According to rigid-ion Morse (force field), Mg3Zn4O7 (Imm2, #44) ([010], [100] shear strain component = +1.5%) has an E(ε) − E(0) of 0.111 meV/atom and a stress in shear of 0.200 GPa.
According to PBEsol, ilmenite-type MnGeO3 (R-3) has an effective mass of electrons of 0.31 m0.